First-principles data

With HSE06 hybrid DFT, we obtain for Li substituting for Hg in Ag2HgSiSe2Te2 (C2) (1 in 4) a calculated widest gap near the Fermi level of 0.891 eV and a calculated gap between filled and empty levels of 0.000 eV.